DFT results

Compound; Space group; System; Theory; Result
Hf₃CN₂; P-3m1; (0001) biaxial strain ε = +0.8% (a {111} plane of the underlying cubic structure); PBE; DOS within ~0.4 eV of EF 0.269 states/eV per atom
SnSiO₄(100); P-42₁m; film thickness 6.8 Å; HSE06@PBE; EA 5.4 eV